Simulation summary

cubic Cu4RhTa (space group F-43m, no. 216), neutral H_{i}, 24-atom supercell by N12 => D(E) averaged from about 0.4 eV below to about 0.4 eV above EF 0.368 states/eV per atom
PbCl2F (space group I4/mmm) by HSEsol => calculated bandgap energy 1.53 eV
cubic As4La3U (space group Pm-3m, no. 221) by DFT-PBEsol => cell volume per atom 27.1 Å3/atom
Rb2CoI4 (space group P21/m), neutral Rb vacancy (11-fold site), 28-atom cell by hybrid DFT (HSE06) (remark: doubtful: the run may have ended in a false, metastable or unconverged electronic or spin state) => calculated largest Eg near the Fermi energy 2.741 eV, total magnetic moment per cell 12.99 Bohr magnetons, largest atomic spin magnetic moment 2.599 Bohr magnetons
Pb3CdTe4 (space group R-3m) by DFT-PBEsol => calculated largest Eg near the Fermi energy 0.293 eV, calculated energy gap between occupied and unoccupied states 0.293 eV
tetragonal Nb2Si2Ta (space group P4/mbm, no. 127) by WC => D(E) averaged from about 0.4 eV below to about 0.4 eV above EF 0.559 states/eV per atom
rhombohedral Al3Ga2N4P (space group R3m, no. 160), C_{N} (site 3 of 4), 1 in every 12 substituted by DFT-PBEsol (remark: doubtful: it relaxed to a cell whose proportions differ from the given one's by over 8%) => D(E) averaged from about 0.4 eV below to about 0.4 eV above EF 0.055 states/eV per atom
orthorhombic CGaTa3 (space group Cmcm, no. 63), Hf_{Ta} (15-fold site), 1 in every 18 substituted by HISS => D(E) averaged from about 0.4 eV below to about 0.4 eV above EF 0.284 states/eV per atom